DFT results

formula	symmetry	system	functional	remark	result
Ru	P6_3/mmc, No. 194	fluorine interstitial at a coherent twin boundary (CTB) lying on (10-11)	r2SCAN	-	Bader charge of F (on the lowest site in the fault) -0.71 e; distance from F to its nearest atom (on the lowest site in the fault) 1.972 Å; Bader charge of F (far from the fault) -0.70 e; distance from F to its nearest atom (far from the fault) 1.937 Å; relaxation volume (far from the fault) 13.4 Å³
L12 Al3Li(111) with a flat, clean surface	-	111 Å² surface cell	r2SCAN	-	relaxation of the top interlayer spacing (negative if it contracts) 1.3 %
polar Pca2₁ ZrO2 with cation-site fractions of 12.5% Lu and 12.5% Ta	-	zero pressure, single Zr24Lu4Ta4O64 SQS realization, lowest switching path found with all atoms free to move independently, 32 f.u.	LDA	not checked against measurements	switching barrier 30.0 meV per formula unit
NiSi	Pnma	free-standing 0.67 nm thick (010) film, 4 atomic layers, 300 K, current along [100], by projection on atomic spheres	r2SCAN	-	share of the ballistic conductance (layer 1 from the top, Ni/Si) 29.3 %; share of the ballistic conductance (layer 2 from the top, Ni/Si) 20.7 %
gaseous SnF2I⁺	-	cation of: difluoroiodotin	ωB97M-V//ωB97X-D3(BJ)	-	ground-state spin multiplicity 1
Gd,F-codoped polar orthorhombic HfO2 (Pca2₁) with Gd on 3.12% of cation sites and F on 1.56% of anion sites	-	at zero stress, single quasirandom Hf31GdO63F supercell without domain walls, tensor axes: 1 long axis, 3 along P (P = 0 in fluorite)	r2SCAN	not checked against measurements	elastic constant C44 95 GPa; elastic constant C55 90 GPa; elastic constant C66 132 GPa
NiCuSb2	P-3m1, No. 164	-	r2SCAN	not checked against measurements	electron-phonon coupling constant λ 0.311; transport electron-phonon coupling constant λ_tr (along a) 0.320; transport electron-phonon coupling constant λ_tr (along c) 0.329; logarithmic average phonon energy ω_log 12.6 meV
Mo	Im-3m, No. 229	scandium on the molybdenum sublattice at the γus configuration for (112) slip by 1/2[11-1]	r2SCAN	-	Bader charge of Sc (on the site nearest the fault plane) 1.37 e; distance from Sc to its nearest atom (on the site nearest the fault plane) 2.774 Å; Bader charge of Sc (far from the fault) 1.36 e; distance from Sc to its nearest atom (far from the fault) 2.777 Å; relaxation volume (far from the fault) 3.0 Å³
clean (100) surface of silicon with p(2×2) ordering of buckled dimers	-	Cl atom (bonded to Si of the surface) of reacted BCl3 (split into BCl2 (on Si) and Cl (on Si)), surface coverage 0.85 nm⁻²	HSE06 ΔSCF on r²SCAN+rVV10 geometries	its lab check passed, but had no case like this; other products may be lower	core-level Cl 2p3/2 binding energy (from the vacuum level of the adsorbate-free surface, calibrated to one measured line) 203.96 eV
GeF + Br⁺ dissociation channel of isolated GeFBr⁺	-	-	ωB97M-V//ωB97X-D3(BJ)	not checked against measurements	dissociation energy at 0 K 4.87 eV
amorphous In-Ga-Zn oxide (In:Ga:Zn = 4:1:1)	-	In atom (neighbours O at 2.04, 2.06, 2.20, 2.25, 2.43 and 2.45 Å; nearest metal Zn at 2.94 Å; 5.48 Å from the defect) at an O vacancy holding one H (charge 0; as H on metal; the missing O was bonded to 3 In and 1 Ga; nearest metals In at 1.8 Å, In at 1.9 Å, In at 2.5 Å, In at 3.3 Å and In at 3.4 Å)	LAK on r²SCAN geometries	not checked against measurements; a learned potential made the glass; it may ionize in a larger cell; the isotropic part lacks core polarization; this form is never the stable one in HSE06	isotropic ¹¹⁵In hyperfine coupling 44.4 MHz; principal ¹¹⁵In hyperfine value (smallest in size) 42.6 MHz; principal ¹¹⁵In hyperfine value (middle in size) 42.9 MHz; principal ¹¹⁵In hyperfine value (largest in size) 47.8 MHz
gas-phase negative ion formation via e⁻ + TaHF → TaH⁻ + F	-	-	ωB97M-V//ωB97X-D3(BJ)	not checked against measurements; a ground state's spin is unsure	thermochemical threshold energy at 0 K 5.56 eV